Calculated properties

EAM (force field) predicts that ZrTa [P4/nmm] has an elastic constant C44 of 71.68 GPa, a Poisson's ratio (Hill average) of 0.350, a longitudinal speed of sound in a polycrystal of 4.405 km/s, a transverse speed of sound in a polycrystal of 2.117 km/s and an elastic Debye temperature of 260.2 K.